gaseous GeCl3OOH was studied in ωB97X-D3(BJ), where its μ_tot equals 1.45 D.
The band of the N-H stretch of weakly hydrogen-bonded NH bonded to Al and Hf (one mode per cell) at the reacting site before the step N-H* + N-Hf(NH2)3* → (N)2Hf(NH2)2* + NH3 (earlier: HfCl4 binds at N-H and loses Cl as HCl, then NH3 replaces the grafted group's Cl with NH2, releasing HCl (three times)) on AlN(10-10) surface with each top-layer Al capped by one NH2 and each top-layer N by one H (cell area 0.9 nm²) was studied in r2SCAN+rVV10 (remark: not checked against measurements), where its I_IR per cell (E ⊥ surface) equals 2.0 km/mol.
Within r²SCAN, an O atom (bonded to 3 Ga; 3.06 Å from the defect) at interstitial H (charge -1; as a hydroxyl; nearest metals Ga at 2.5 Å, In at 2.7 Å, Ga at 2.8 Å, Ga at 3.0 Å and In at 3.1 Å) in amorphous InGaO_x (In/Ga = 1/2) (remark: not checked against measurements; a learned potential made the glass; metals trap two of the electrons, and in HSE06 such forms are almost never as stable as charge +1; without the cell's charged background, about 0.2 eV higher per unit of positive charge; with the core hole its sign may differ) is found to have an initial-state O 1s core-level shift (CLS) from the mean O binding energy in the defect-free film of -0.24 eV and an O 1s binding energy shift without final-state effects, relative to the same atom in the absence of the defect of -0.16 eV.
Within PBEsol on rescaled r2SCAN geometries, an extra C atom in amorphous Ti42C17N41 (in one cell, at the most stable site, with nearby atoms C 1.32, Ti 2.12, Ti 2.13, Ti 2.14, Ti 2.29 Å away, without zero-point energy) (remark: not checked against measurements; a most stable site has a host atom moved to another place, and a lower one may have been missed; a learned potential made the glass) is found to have a solution energy per atom at the lowest-energy site, referenced to diamond of 0.90 eV.
Within PBEsol on HSE06 geometries, chlorine on the carbon site next to scandium on the silicon site in 4H-carborundum (4H polytype, charge +1, spin 1/2, on the quasi-cubic site of C and the quasi-cubic site of Si, about Cs symmetry, nucleus: Si with 4 C at 1.88 to 1.90 Å, 3.31 Å from the atom with the most spin) is found to have a site spin magnetisation (Voronoi-cell integration) of 0.018 electrons.
gaseous AlI2 (name: aluminium diiodide) was studied in binary-encounter-Bethe (BEB) theory on G0W0 levels//ωB97X-D3(BJ) (remark: not checked against measurements), where its electron-impact ionisation rate coefficient for Maxwellian electrons at kT = 2 eV equals 9.6e-16 m³/s, its electron-impact ionisation rate coefficient for Maxwellian electrons at kT = 3 eV equals 6.5e-15 m³/s, its electron-impact ionisation rate coefficient for Maxwellian electrons at kT = 5 eV equals 3.4e-14 m³/s and its electron-impact ionisation rate coefficient for Maxwellian electrons at kT = 10 eV equals 1.4e-13 m³/s.
Within r2SCAN+rVV10, Cd-substituted wurtzite ZnS (33.3% cation-site substitution) (cell and ions relaxed to zero stress, single Zn32Cd16S48 SQS cell) (remark: not checked against measurements) is found to have a basal-plane static dielectric constant at fixed strain of 8.47, an ε_∥(0) for E ∥ c at fixed strain of 8.97, an ordinary component of the high-frequency dielectric tensor, E ⊥ c of 5.44 and an optical dielectric constant along the c-axis of 5.55.
a shorted capacitor of wurtzite Al0.67Sc0.33N (0001) between Ti-ended TiN(111) electrodes (8 cation planes thick, ordered alloy with zigzag chains of the rarer cation, rock-salt TiN strained to fit the film, abrupt single-domain model, with Al in place of all the outermost cations at its top interface, polarized toward the top interface) was studied in LDA on r2SCAN+rVV10 geometries (remark: not checked against measurements; the electrode is strained by up to 5.6%), where its top-interface CBO shift from the stoichiometric-interface value equals -0.12 eV.